First-principles data

Cs2AgAsI6 in Fm-3m
functional: r2SCAN+rVV10 shifted to the HSE06 gap
α_dir(589 nm): 20 per μm
η_max of an ideal 0.5 μm thick solar cell (direct transitions only): 8.6 %

Zr2GeTe in R3m
functional: DFT (r2SCAN)
Zr 4d partial density of states at the Fermi level per eV per Zr atom: 0.19
Ge 4s partial density of states at the Fermi level per eV per Ge atom: 0.00
Ge 4p partial density of states at the Fermi level per eV per Ge atom: 0.008
Te 5s partial density of states at the Fermi level per eV per Te atom: 0.001
Te 5p partial density of states at the Fermi level per eV per Te atom: 0.012

Ir2Cu3 in R-3m
functional: DFT (r2SCAN)
formation energy: 0.07 eV/atom

SrMg2SnGe in I4mm
functional: DFT (r2SCAN)
Sn 5s orbital occupancy per atom: 1.6
occupied Sn 5s band centre relative to E_F: -7.76 eV
Sn 5p orbital occupancy per atom: 4.0
occupied Sn 5p band centre relative to E_F: -2.47 eV
Ge 4s orbital occupancy per atom: 1.7
occupied Ge 4s band centre relative to E_F: -8.82 eV

NiPdSi2 in Pmc21
functional: DFT (r2SCAN)
400–700 nm absorption cross section per volume of a sphere in water in the small-particle limit: 14 μm²/μm³
700–1350 nm absorption cross section per volume of a sphere in water in the small-particle limit: 7.6 μm²/μm³

LaPdSi3 in P2/m
functional: DFT (r2SCAN)
computed energy gap: 0.00 eV
expt.: LaPdSi3 (BaNiSn3 type, I4mm): band gap = 0 eV (a metal, no gap)

MoIr2Zn2 in Cmmm
functional: DFT (r2SCAN)
Fermi-level density of states g(E_F) in the presence of SOC: 0.44 per eV per atom

CsAg3HfS4 in P-43m
functional: r2SCAN+rVV10
Cs 5p orbital occupancy per atom: 6.0
centroid of the occupied Cs 5p PDOS (E_VBM = 0): -7.67 eV
Ag 4d orbital occupancy per atom: 9.8
centroid of the occupied Ag 4d PDOS (E_VBM = 0): -3.09 eV
Hf 5d orbital occupancy per atom: 2.9
S 3p orbital occupancy per atom: 4.8